We ran HSE06@PBE on a sheet of MoS2 (-0.8% uniaxial strain in its plane, at right angles to a shortest lattice vector) and found that its calculated minimum vertical band gap is 2.431 eV.